DFT results

PBEsol gives the solute Sn on the (111) surface of Cu (Fm-3m) (unreconstructed, with the B step (close-packed, with a triangular microfacet), on the vicinal (332) surface with terraces 11.7 Å wide, one Sn per 7.6 Å of step) (remark: not checked against measurements; sensitive to the k-mesh) a binding energy to the step (from its best terrace site to its best step site, positive if it gathers at steps) of 0.24 eV, a change in the step energy per length (on moving the Sn from the terrace to the step) of -31 meV/Å, a log10 of the ratio of its best step site's occupancy to its best terrace site's (dilute Boltzmann estimate at 25 °C) of 4.0, a log10 of the ratio of its best step site's occupancy to its best terrace site's (dilute Boltzmann estimate at 200 °C) of 2.5 and a log10 of the ratio of its best step site's occupancy to its best terrace site's (dilute Boltzmann estimate at 400 °C) of 1.8. r²SCAN on HSE06 geometries predicts that phosphorus incorporated on the oxygen sublattice in baddeleyite-type hafnium dioxide (charge +2, spin 1/2, on the O site with 3 Hf at a mean 2.08 Å, about C1 symmetry, nucleus: O with 4 Hf at 2.12 to 2.28 Å, 2.77 Å from the atom with the most spin) (remark: this charge is never the stable one) has a quadrupole coupling eQVzz/h of ¹⁷O of 0.59 MHz and a net spin on the atom (in its Voronoi cell) of 0.042 electrons. B3LYP-D4/C-PCM with no outer waters predicts that [FeF₂(OH)(H₂O)]- in aqueous media (distorted tetrahedral, quintet) has a shortest bond length from Fe to F of 1.924 Å, a longest bond length from Fe to F of 2.003 Å, a bond length from Fe to hydroxide of 1.922 Å and a bond length from Fe to water of 2.185 Å. r²SCAN+rVV10 gives the reaction Sr-O + H2O → Sr-OH + H-O of one molecule with one Sr-O bond in SrTiO₃ (amorphous) (min. found across such bonds) (remark: barely checked against measurements; a learned potential made the glass; probably about 0.2 eV too low, to judge by coupled cluster on molecules; the search is unsure in glasses with a metal; the attacked bond doesn't fully break) a transition-state energy (relative to the free gas and the empty glass) of -1.09 eV. PBEsol predicts that epitaxial W strained to the in-plane lattice of Au(100) (remark: the same calculation in r2SCAN+rVV10 missed its lab check on wetting; a stack has a lower form in a 2×2 cell) has an energy per atom to add monolayer 1 from the unstrained bulk metal (negative if it wets) of 2.21 eV, an energy per atom to add monolayer 2 from the unstrained bulk metal of 0.07 eV, an energy per atom to add monolayer 3 from the unstrained bulk metal of 0.60 eV, a change in surface energy from the first monolayer, against the bulk metal of 4.26 J/m², a binding energy per atom of the first monolayer against free atoms (positive if bound) of 6.93 eV and an energy per atom to bury the first monolayer under the substrate's top layer of -1.34 eV. transition-state theory on ωB97M-V//PBE0-D3(BJ) predicts that the gas-phase reaction Hf(NEt2)4 → HfH(NEt2)3 + EtN=CHMe (remark: not checked against measurements) has a log10 of the high-pressure rate constant in s⁻¹ (200 °C) of -5.8, a log10 of the high-pressure rate constant in s⁻¹ (300 °C) of -2.5 and a log10 of the high-pressure rate constant in s⁻¹ (400 °C) of -0.1. ωB97M(2) with measured sublimation enthalpies gives deposition of solid Mo from gaseous MoCl₄ and BH₃ by MoCl₄ + 4 BH₃ → Mo + 4 BH₂Cl + 2 H₂, with all other species gaseous (remark: the same calculation in ωB97M-V missed its lab check) a reaction enthalpy at 298 K of -3.90 eV. BEEF-vdW on rev-vdW-DF2 geometries predicts that an ordered monolayer of the carboxylic acid C9H18O2 (R-COOH → RCOO* + H*, R = octyl, H* on a surface anion) on bare monoclinic WO3(001) (remark: not checked against measurements; a small difference, which magnifies errors; at one density or more, protons moved, so the layer isn't quite the equation's product) has a reaction energy per added molecule (on going from 1.84 to 3.69 per nm², negative if favourable) of -1.4 eV.